crystal; case; functional; remark; result
amorphous HfO2 with 6.7 OH per nm²; "reaction [C4H10N]* + HfCp(NMe2)3 → NMe2* + [C4H10N]Hf(C5H5)(NMe2)2 (HfCp(NMe2)3 = (cyclopentadienyl)tris(dimethylamido)hafnium) at a full inhibitor layer of butylamine (bound by BuNH2 + OH* → C4H10N* + H2O; 4.2 per nm²), less one molecule per cell,, 1.19 nm² cell, gas at 10 Pa"; transition-state theory on HSE06-D3(BJ)//r²SCAN+rVV10; "not checked against measurements; from a constrained structure, not a true saddle; in the adsorbed product the ligand only bridges to the surface; one patch of a glass that a learned potential made; the constraint may raise the top; with estimated vibrations"; log10 of the back-reaction rate constant in s⁻¹ at 250 °C 9.0
bare C54-TiSi2(001); reaction Mo(MeCp)(CO)2(NO) → O* + C8H7MoNO2* (Mo(MeCp)(CO)2(NO) = dicarbonyl(methylcyclopentadienyl)(nitrosyl)molybdenum), 1.57 nm² cell, gas at 10 Pa; transition-state theory on rev-vdW-DF2//r²SCAN+rVV10; "this method missed its lab check on sticking probabilities; other bonds change too; the slab has a lower form"; "log10 of the back-reaction rate constant in s⁻¹ at 250 °C -12.7; log10 of the reactive sticking coefficient at 250 °C 0.0"
bare TiN(100); "reaction [C5H7O2]* + Mo(C6H6)2 → [C5H7O2]Mo(C6H6)* + C6H6 at a full inhibitor layer of acetylacetone (enol) (bound by Hacac → C5H7O2* + ½ H2; 3.4 per nm²), 1.78 nm² cell, gas at 10 Pa"; transition-state theory on r²SCAN+rVV10; "not checked against measurements; a higher saddle may lie on the way; a spectator ligand has slipped on or left its metal; an unconfirmed saddle; with estimated vibrations"; log10 of the back-reaction rate constant in s⁻¹ at 250 °C -11.7
bare (110) face of molybdenum; "reaction MoO2Cl2 → MoO2Cl* + Cl* at a full inhibitor layer of bis(dimethylamino)dimethylsilane (bound by SiMe2(NMe2)2 → SiC6H17N2* + ½ H2; 2.0 per nm²), 1.54 nm² surface unit cell, gas-phase pressure of 10 Pa"; transition-state theory on rev-vdW-DF2//r²SCAN+rVV10; "not checked against measurements; from a constrained structure, not a true saddle; the inhibitors move aside, over an unknown barrier; the top may be a constrained point on the way into the layer; with estimated vibrations"; "log10 of the back-reaction rate constant in s⁻¹ at 400 °C -12.7; log10 of the reactive sticking coefficient at 400 °C 0.0"
bare (0001) face of ruthenium; "reaction CHO2* + H2O → HCOOH + OH* at a full inhibitor layer of HCOOH (bound by HCOOH → CHO2* + ½ H2; 7.6 per nm²), 1.57 nm² surface unit cell, gas-phase pressure of 10 Pa"; transition-state theory on r²SCAN+rVV10; "this method missed its lab check on layers' densities and losses; other bonds change too"; "log10 of the back-reaction rate constant in s⁻¹ at 250 °C 2.7; Arrhenius activation energy for desorption of the gaseous product at 250 °C 1.18 eV; log10 of the pre-exponential factor for product desorption in s⁻¹ at 250 °C 19.6; decadic logarithm of the rate constant for release of the gaseous product from the surface in s⁻¹ at 250 °C 8.3"
bare (110) face of tungsten; "reaction nPrCOOH → C4H7O2* + H* (by C-H scission; nPrCOOH = butanoic acid), 1.13 nm² surface unit cell, gas-phase pressure of 10 Pa"; transition-state theory on optB88-vdW//r²SCAN+rVV10; r2SCAN+rVV10 missed its lab check on sticking probabilities; "log10 of the back-reaction rate constant in s⁻¹ at 250 °C 6.4; log10 of the reactive sticking coefficient at 250 °C 0.0"
a-Al2O3 with an OH site density of 7.2 sites/nm²; reaction O-H* + Si3H8 → O-SiH(SiH3)2* + H2, 1.11 nm² surface unit cell, gas-phase pressure of 10 Pa; transition-state theory on optB88-vdW//r²SCAN+rVV10; "r2SCAN+rVV10 missed its lab check on sticking probabilities; a higher saddle may lie on the way; one patch of a glass that a learned potential made; other bonds change too; the slab has a lower form"; "log10 of the back-reaction rate constant in s⁻¹ at 250 °C 0.1; log10 of the reactive sticking coefficient at 250 °C -6.9"
amorphous Si3N4, surface groups: 4.3 NH2/nm² + 4.3 NH/nm²; reaction aniline → NHPh* + H* (by N-H scission, opening one of the surface's Si-N bonds), 1.16 nm² surface unit cell, gas-phase pressure of 10 Pa; transition-state theory on r²SCAN+rVV10; "this method missed its lab check on sticking probabilities; its edge-sharing tetrahedra may be unusually reactive; one patch of a glass that a learned potential made; the slab has a lower form"; log10 of the back-reaction rate constant in s⁻¹ at 250 °C 0.0
amorphous-like RuO2 layer on Ru(0001) with 3.8 surface OH per nm² (modelling Ru's native oxide); reaction O-H* + MoOCl4 → O-MoOCl3* + HCl, 1.57 nm² surface unit cell, gas-phase pressure of 10 Pa; transition-state theory on r²SCAN+rVV10; "this method missed its lab check on sticking probabilities; its electronic state is in doubt; one patch of a glass that a learned potential made; other bonds change too; with estimated vibrations"; "log10 of the back-reaction rate constant in s⁻¹ at 250 °C 8.3; log10 of the reactive sticking coefficient at 250 °C 0.0"
bare (111) face of copper; "reaction MoCl5 → MoCl4* + Cl* at a full inhibitor layer of acetic acid (bound by AcOH → C2H3O2* + ½ H2; 6.7 per nm²), 1.48 nm² surface unit cell, gas-phase pressure of 10 Pa"; transition-state theory on r²SCAN+rVV10; "not checked against measurements; the inhibitors move aside, over an unknown barrier; with estimated vibrations"; log10 of the back-reaction rate constant in s⁻¹ at 400 °C 3.0
bare WC(0001), ending in W; "reaction Ru(EtCp)2 → C14H17Ru* + H* (by C-H scission; Ru(EtCp)2 = bis(ethylcyclopentadienyl)ruthenium) at a full inhibitor layer of aniline (bound by aniline → C6H6N* + ½ H2; 3.4 per nm²), less one molecule per cell,, 0.88 nm² surface unit cell, gas-phase pressure of 10 Pa"; transition-state theory on r²SCAN+rVV10; "not checked against measurements; with estimated vibrations"; "log10 of the back-reaction rate constant in s⁻¹ at 250 °C 4.1; log10 of the reactive sticking coefficient at 250 °C 0.0"
a-InGaZnO4 with an OH site density of 6.9 sites/nm²; "reaction [C6H6N]* + MoO2Cl2 → Cl* + [C6H6N]MoO2Cl at a full inhibitor layer of aniline (bound by aniline + OH* → C6H6N* + H2O; 4.3 per nm²), less one molecule per cell,, 1.16 nm² surface unit cell, gas-phase pressure of 10 Pa"; transition-state theory on optB88-vdW//r²SCAN+rVV10; "not checked against measurements; an unconfirmed saddle; in the adsorbed product the ligand only bridges to the surface; one patch of a glass that a learned potential made; the slab has a lower form; with estimated vibrations"; log10 of the back-reaction rate constant in s⁻¹ at 400 °C 10.8